DFT results

* CdSiN2 [R3m], O substituting for N (4-fold site), 1 in 14: GGA-PBE ΔE_sub -3.31 eV
* Pd3Li3Al2 [Pmm2], Co substituting for Pd (site 1 of 2), 1 in 12: SevenNet-0 (machine-learned potential) ΔE_sub 1.35 eV
* Co3NiSi8 [I4/mmm], Fe_Ni, 1/4 substitution: GGA-PBE ΔE_sub 0.50 eV
* AsB2Sb [R3m], Ge_Sb, 1/7 substitution: GGA-PBEsol (remark: doubtful: it includes the strain energy of another functional's geometry) ΔE_sub -0.18 eV
* delafossite silver indium oxide, Mg_Ag, 1/7 substitution: GGA-PBEsol ΔE_sub -2.43 eV
* ordered CdS0.5Se0.5 [Pm], P_Se (site 2 of 4), 1/8 substitution: PBE+D3 (remark: doubtful: it includes the strain energy of another functional's geometry) ΔE_sub 2.12 eV
* NbSSe [P-3m1], Fe_Nb, 1/8 substitution: rev-vdW-DF2 (remark: doubtful) ΔE_sub 1.74 eV
* ordered Ga0.5Al1.5O3 [Cm], F_O (site 1 of 6), 1/18 substitution: GGA-PBEsol ΔE_sub 2.01 eV